Simulation summary

## Al₂Ga₄As₅Sb in #1, neutral As vacancy (VAs) (site 1 of 5), pure-element reservoirs, 24-atom supercell
MS0 results
remark: doubtful: it includes the strain energy of another functional's geometry
formation energy: 3.09 eV

## Sc3As2 in Pnma, neutral As vacancy (7-fold site), 40-atom cell, As-rich
SG4 results
remark: doubtful: it includes the strain energy of another functional's geometry
formation energy: 4.14 eV

## AlWC₂ in #156, neutral Al-on-C antisite (AlC) (next to 1 Al and 3 W), pure-element reservoirs, 36-atom supercell
r2SCAN results
formation energy: 2.99 eV

## ordered Sn₀.₀₆₂₅Si₀.₉₃₇₅ in #156, neutral Si vacancy (VSi) (site 2 of 15), supercell of 64 atoms, under tin-rich conditions
MS-PBEl results
remark: doubtful: it includes the strain energy of another functional's geometry
formation energy: 0.75 eV

## GaInSc₄N₆ in #25, neutral N vacancy (VN) (site 5 of 6), pure-element reservoirs, 24-atom supercell
MS1 results
formation energy: 3.15 eV

## CuPd₂Mg in #123, neutral C in an interstitial position (Cᵢ), pure-element reservoirs, 32-atom supercell
BEEF-vdW results
remark: doubtful: it includes the strain energy of another functional's geometry
formation energy: 2.54 eV

## Pt₂Ti₂S₃Se₅ in #6, neutral Pt vacancy (VPt) (site 2 of 2), pure-element reservoirs, 24-atom supercell
rVV10 results
formation energy: 3.40 eV

## HgLi₂Br₄ in #111, neutral Br vacancy (VBr), pure-element reservoirs, 28-atom supercell
HSE06 results
remark: doubtful: it includes the strain energy of another functional's geometry
formation energy: 2.45 eV

## Tl₃Cs₂Br₅ in #12, neutral Tl vacancy (VTl) (6-fold site), pure-element reservoirs, 30-atom supercell
PBEsol results
formation energy: 1.90 eV

## CuPt₂Y in #123, neutral Y-on-Cu antisite (YCu), pure-element reservoirs, 32-atom supercell
r²SCAN+D3(BJ) results
formation energy: 0.20 eV

## AlIn₃P₃Sb in #6, neutral interstitial Sb (Sbᵢ), pure-element reservoirs, 32-atom supercell
LDA results
remark: doubtful: it includes the strain energy of another functional's geometry
formation energy: 2.34 eV

## Pt₂WGe₃ in #26, neutral interstitial Ge (Geᵢ), pure-element reservoirs, 24-atom supercell
r²SCAN+SOC results
remark: doubtful: it includes the strain energy of another functional's geometry
formation energy: 5.10 eV

## Pd₉TaY₂ in #123, neutral Pd vacancy (VPd) (site 4 of 4), pure-element reservoirs, 24-atom supercell
MACE-MPA-0 (machine-learned potential) results
formation energy: 1.97 eV

## ordered Rb₂S₀.₅Se₀.₅ in #123, neutral S vacancy (VS), pure-element reservoirs, 48-atom supercell
r2SCAN results
formation energy: 4.19 eV

## NpSbTe in #129, neutral Te vacancy (VTe), pure-element reservoirs, 24-atom supercell
PBEsol results
formation energy: 3.26 eV

## FeTeSe in P2/m, neutral He interstitial, 24-atom cell, from the pure elements
r²SCAN+rVV10 results
remark: doubtful: it includes the strain energy of another functional's geometry
formation energy: 1.98 eV

## SnAuPd₂Sb in #156, neutral Sb vacancy (VSb), pure-element reservoirs, 30-atom supercell
PET-OMAD-S (machine-learned potential) results
formation energy: 1.65 eV

## Ga₅In₃TeSe₇ in #156, neutral In vacancy (VIn) (site 3 of 3), pure-element reservoirs, 48-atom supercell
PBEsol+D3(BJ) results
remark: doubtful: it includes the strain energy of another functional's geometry
formation energy: 2.21 eV

## Al₂TiCl₈ in #15, neutral Al vacancy (VAl), pure-element reservoirs, 44-atom supercell
SevenNet-l3i5+D3(BJ) (machine-learned potential) results
formation energy: 0.25 eV

## Cu₂Pt₉Ta in #123, neutral Pt vacancy (VPt) (site 1 of 4), pure-element reservoirs, 24-atom supercell
MACE-MPA-0 (machine-learned potential) results
formation energy: 1.59 eV

## Al₅As₃Se₃ in #6, neutral Se vacancy (VSe) (2-fold site), pure-element reservoirs, 33-atom supercell
LDA results
remark: doubtful: it includes the strain energy of another functional's geometry
formation energy: 2.44 eV

## SnIn₂Mg₉ in #123, neutral interstitial In (Inᵢ), pure-element reservoirs, 24-atom supercell
MACE-MPA-0 (machine-learned potential) results
formation energy: 2.17 eV

## Pt₆Mg₂B in #225, neutral Mg vacancy (VMg), pure-element reservoirs, 36-atom supercell
AM05 results
remark: doubtful: it includes the strain energy of another functional's geometry
formation energy: 3.83 eV

## Al5P3Sb2 in Imm2, neutral Sb interstitial, 50-atom cell, from the pure elements
AM05 results
remark: doubtful: it includes the strain energy of another functional's geometry
formation energy: 3.37 eV